Calculated properties

crystal; symmetry; method; computed lowest direct bandgap [eV]
Ba3B2Hf3O12; #189; DSH; 6.965
PtRb2; #225; PBE0; 3.012